First-principles data

La1 Sn5 (space group Immm, No. 71) was studied in r2SCAN, where its formation energy from the elements equals -0.3 eV/atom.